Within r2SCAN+rVV10, GaAlF4 (C2/m) is found to have a density of 3.67 g cm⁻³.
LaIrGa (P-62m, #189) was studied in r²SCAN, where its density equals 10.6 g cm⁻³.
CoPd3Cu (C2/m, #12) was studied in r²SCAN, where its density equals 10.8 g cm⁻³.
NiCoVS4 (Imma, #74) was studied in r²SCAN, where its density equals 4.56 g cm⁻³.